{"formula": "Li3AgBr4", "sg": "Pm-3m", "xc": "r2SCAN+rVV10", "CBM effective mass [m_0]": 0.28}
{"formula": "tristrontium silicate (Sr3SiO5)", "sg": "P4/ncc", "xc": "r²SCAN", "CBM effective mass [m_0]": 0.43}
{"formula": "Sr2PbSe3", "sg": "P-3m1", "xc": "r2SCAN+rVV10", "CBM effective mass [m_0]": 0.31}
{"formula": "iron thiogallate (FeGa2S4)", "sg": "P-3m1", "xc": "r²SCAN", "CBM effective mass [m_0]": 8.15}
{"formula": "half-Heusler LiMgSb", "xc": "r²SCAN", "CBM effective mass [m_0]": 0.39}
{"formula": "CaZrGeO5", "sg": "P-1", "xc": "r²SCAN", "CBM effective mass [m_0]": 0.58}
{"formula": "sodium yttrium oxide (NaYO2)", "sg": "P63/mmc", "xc": "r²SCAN", "CBM effective mass [m_0]": 0.47}
{"formula": "HfZrS6", "sg": "Pm", "case": "carriers: electrons", "xc": "HSE06 with spin-orbit coupling where it matters", "CBM effective mass [m_0]": 0.70}
{"formula": "Rb2Cd2TeO6", "sg": "C2/m", "xc": "r²SCAN", "CBM effective mass [m_0]": 0.38}
{"formula": "double perovskite La2MgGeO6", "xc": "r²SCAN", "CBM effective mass [m_0]": 2.01}
{"formula": "Mg3SbI3", "sg": "Pm-3m", "xc": "r2SCAN+rVV10", "CBM effective mass [m_0]": 0.23}
{"formula": "GaTeI", "sg": "Pnnm", "xc": "r2SCAN+D4", "CBM effective mass [m_0]": 0.43}
{"formula": "Bi2AlSe4Br", "sg": "C2/m", "xc": "r2SCAN+D4", "CBM effective mass [m_0]": 0.33}
{"formula": "zinc orthostannate (Zn2SnO4)", "sg": "Pbam", "observed": "Zn2SnO4 (Fd-3m): electron mass 0.23 m_e", "xc": "r²SCAN", "CBM effective mass [m_0]": 0.22}
{"formula": "Tl2PtAs2S6", "sg": "P-3", "xc": "r²SCAN", "CBM effective mass [m_0]": 0.74}
{"formula": "AgP8I", "sg": "P21/m", "xc": "r²SCAN", "CBM effective mass [m_0]": 0.27}
{"formula": "cadmium tellurate (CdTeO4)", "sg": "P2/c", "xc": "r²SCAN", "CBM effective mass [m_0]": 0.27}
{"formula": "KSrBiZrO6", "sg": "F-43m", "xc": "r²SCAN", "CBM effective mass [m_0]": 0.37}
{"formula": "Gd2S3-type yttrium oxide", "sg": "Pnma", "xc": "r²SCAN", "CBM effective mass [m_0]": 0.69}
{"formula": "RbHg2AsBr2", "sg": "P-4m2", "xc": "r2SCAN, without spin-orbit coupling", "CBM effective mass [m_0]": 0.14}
{"formula": "Sr3Mn4Hg2P6", "sg": "C2/m", "xc": "r2SCAN+rVV10", "CBM effective mass [m_0]": 0.38}
{"formula": "K2Pb2Ge2O7", "sg": "P-3", "xc": "r²SCAN", "CBM effective mass [m_0]": 0.59}
{"formula": "KCrThS4", "sg": "I4mm", "xc": "r2SCAN+rVV10", "CBM effective mass [m_0]": 0.34}
{"formula": "NaCrGeS4", "sg": "Pm", "xc": "r²SCAN", "CBM effective mass [m_0]": 0.92}